First-principles data

- HfSiO4 (I41/amd), Zn on Hf's site, net spin 1 μB at charge -1 and 0 μB at charge -2: HISS (remark: one charge is never the lowest (negative U); such values missed their lab check) Eem^vert (e⁻ capture, initial q = -1) 5.04 eV, vertical electron photoionization energy of the defect in charge state -2 7.85 eV, Eem^vert (h⁺ capture, initial q = -2) 0.36 eV, vertical photoionization energy for hole emission from charge state -1 3.17 eV
- CuAu (P4/mmm), (111) surface, L10 structure, 15.6 Å slab, relaxed in the 1×1 cell, cut between atomic planes 2.23 Å apart, with Cu and Au outermost on both sides: r2SCAN meta-GGA work function φ 4.94 eV
- vacuum-separated Hf0.5Zr0.5O2 (110) slab containing 4 cation planes and constructed from the nonpolar orthorhombic structure (space group Pbcn), indexed on a 5.0 × 5.7 × 5.2 Å cell, Hf and Zr in alternate planes, with 3 H2O taken up on each face per 39 Å² cell: r2SCAN on r2SCAN+rVV10 geometries (remark: not checked against measurements) E_rel of the parent crystal (reference: bulk monoclinic P21/c) 107.5 meV per cation
- monoclinic ZrO2 (P21/c), Ir on Zr's site, charge +1, spin 1, about C1 symmetry, nucleus: Zr with 7 O at 2.04 to 2.27 Å, 3.21 Å from the atom with the most spin: PBEsol on HSE06 geometries (remark: not checked against measurements; the ground state is unsure) ⁹¹Zr quadrupole coupling constant CQ 26.3 MHz